Simulation summary

- trigonal MgMoF6 (P-31c, trigonal): r²SCAN+U dNN(Mo–F) 1.97 Å, dNN(Mg–F) 1.99 Å
- Cs2TiPo3O12 (R-3m): r2SCAN dNN(Ti–O) 1.95 Å, dNN(Po–O) 1.99 Å, dNN(Cs–O) 3.20 Å
- monoclinic Yb2CuOsO6 (C2/m, monoclinic): r2SCAN dNN(Os–O) 1.95 Å, dNN(Cu–O) 1.98 Å, dNN(Yb–O) 2.18 Å
- Zr4TiZn3 (P4/mmm): r2SCAN dNN(Zr–Zn) 2.89 Å, dNN(Zr–Ti) 2.97 Å
- ZrTiSbAs (P63mc): r2SCAN dNN(Ti–As) 2.56 Å, dNN(Zr–As) 2.68 Å, dNN(Ti–Sb) 2.83 Å
- tetragonal PrPtSi (I41md, tetragonal): r2SCAN dNN(Pt–Si) 2.43 Å, dNN(Pr–Pt) 3.16 Å
- hexagonal Sc4SnC2Bi (P-6m2, hexagonal): r2SCAN dNN(Sc–C) 2.28 Å, dNN(Sc–Sn) 3.14 Å, dNN(Sc–Bi) 3.20 Å
- Tl3SbSe3 (P213): r²SCAN+rVV10 dNN(Sb–Se) 2.59 Å, dNN(Tl–Se) 3.12 Å
- Li3Y2ScTe6 (C2/m): r²SCAN+rVV10 dNN(Sc–Te) 2.95 Å, dNN(Li–Te) 2.98 Å, dNN(Y–Te) 3.06 Å
- RbAuThSe3 (Cmcm): r²SCAN+rVV10 dNN(Au–Se) 2.59 Å, dNN(Th–Se) 2.92 Å, dNN(Rb–Se) 3.42 Å
- rhombohedral LiOsO3 (lithium osmate) (R-3c, rhombohedral): r2SCAN dNN(Li–O) 1.91 Å, dNN(Os–O) 1.94 Å
- orthorhombic Mg3Ag4Al4 (Immm, orthorhombic): r2SCAN dNN(Ag–Al) 2.55 Å, dNN(Mg–Ag) 2.87 Å